With DFT-HSE06, we obtain for Pb8TeSSe6 in P2/m (remark: doubtful: it includes the strain energy of another functional's geometry) an alloy formation enthalpy from the R$\bar{3}$m parent compounds Pb$_4$SSe$_3$ and Pb$_4$TeSe$_3$ of 7.591 meV per atom.